{"formula": "Hg2ZnSeTe2", "sg": "I-4m2", "case": "(100) surface, 4.5 Å film", "xc": "DFT (LDA)", "ionization energy [eV]": 5.48}
{"formula": "MgZnCdHgSe4", "sg": "Pm", "xc": "DFT-PBE", "density [g/cm³]": 5.399, "mean distance to the nearest neighbour [Å]": 2.565, "lattice constant a [Å]": 6.059, "lattice constant b [Å]": 4.271, "lattice constant c [Å]": 8.539, "β of the conventional cell [°]": 90.07}
{"formula": "Sn3S2Se3Te", "sg": "Cm", "case": "sheet, 2 layers", "xc": "PBE+D3(BJ)", "density of states within about 0.2 eV of the Fermi level [states/eV per atom]": 0.103}
{"formula": "TiSnS₄", "case": "thin (110)-oriented layer, thickness: approx. 8 Å, indexing: ordered cell, substitution: Se for outermost S", "xc": "DFT-PBEsol", "electron affinity [eV]": 5.52}
{"formula": "MoTe₄Br", "case": "neutral Va(Mo) in a sheet, supercell of 36 atoms", "xc": "HSE06@PBE", "ionization energy [eV]": 5.24}
{"formula": "Mg₄P₂Se", "sg": "P4/mmm", "case": "neutral Va(Mg) (next to 2 P and 2 Se), 28-atom supercell, referenced to the pure elements", "xc": "DFT-PBE", "formation energy [eV]": 1.97}
{"formula": "ferroelectric LiTaO₃", "case": "Pd(Li), 1 of 8 replaced", "xc": "DFT-r2SCAN", "lattice constant a [Å]": 5.186, "lattice constant c [Å]": 13.88, "mean distance from the doped site to its 6 nearest neighbours [Å]": 2.340, "change in volume per atom [%]": 2.331}
{"formula": "TaNb4N5", "sg": "P-6m2", "case": "neutral Nb vacancy (site 1 of 2), 40-atom cell", "xc": "DFT-r2SCAN", "mean outward shift of the defect site's first shell of neighbours [Å]": 0.077, "largest shift of a host atom [Å]": 0.159}